First-principles data

A Sb_Ti center in a sheet of titanium ditelluride (TiTe2) (14.3% Sb doping) was studied in LDA, where its distance between the outermost atomic planes equals 3.497 angstrom, its average distance from the dopant site to its 6 nearest neighbors equals 2.951 angstrom and its areal strain based on area per atom equals 5.375 %.
Within rev-vdW-DF2, a sheet of LiNH2O3 (P21/c) (1 layer) is found to have a distance between the outermost atomic planes of 5.742 angstrom, a unit-cell parameter a of 3.300 angstrom and a unit-cell parameter b of 5.928 angstrom.
Within r2SCAN, Nb substituting for W in a sheet of WSe2 (25% Nb) is found to have a distance between the outermost atomic planes of 3.325 angstrom, an average distance from the dopant site to its 6 nearest neighbors of 2.577 angstrom and an areal strain based on area per atom of 2.937 %.
Within PBEsol, a Te_Se[0] center in a sheet of GeSb2SeTe3 (calculated in a cell of 28 atoms) is found to have a distance between the outermost atomic planes of 10.87 angstrom, an average outward displacement of the defect's nearest neighbors of 0.087 angstrom and a maximum displacement of a host atom from its unrelaxed position of 0.165 angstrom.